DFT results

formula  case  functional  remark  s-orbital spin population in the atom's PAW sphere [electrons]  p-orbital spin population in the atom's PAW sphere [electrons]
amorphous InGaZnO$_{4}$ (a-InGaZnO$_{4}$)  O atom (neighbours Ga at 1.91 Å (which has 5 O), In at 2.16 Å (4 O), In at 2.20 Å (5 O); 4.4 Å from the defect) at an O vacancy holding one H (charge 0; as H on metal; the missing O was bonded to 1 In, 1 Ga and 1 Zn; nearest metals Ga at 1.8 Å, Zn at 2.1 Å, In at 2.5 Å, Zn at 2.7 Å and Zn at 3.2 Å)  HSE06 on r2SCAN geometries  a learned potential made the glass; it may ionize in a larger cell; this form is never the stable one in HSE06  0.007  0.069